Computed values

formula  space group  functional  result
Mn3Fe2O8  Pmn21  r2SCAN+U  formation energy per atom -1.82 eV per atom
Zr3Fe8Si  R3m  DFT-r2SCAN  shortest Fe–Fe distance 2.44 Å; nearest-neighbour Fe–Si distance 2.79 Å; nearest-neighbour Zr–Fe distance 2.81 Å